[PBEsol] SbNiF6 (R-3), at 4.5 GPa: DOS within ~0.2 eV of EF = 0.317 states/eV per atom, DOS spin polarization near EF = -69.57 %, highest spin magnetic moment among all atomic sites = 1.496 Bohr magnetons